Compound; Space group; Functional; Energy of mixing from Ta2O5 and Nb2O5 in the Cmmm structure [meV/atom]
monoclinic TaNbO5; C2/m; LDA; -0.675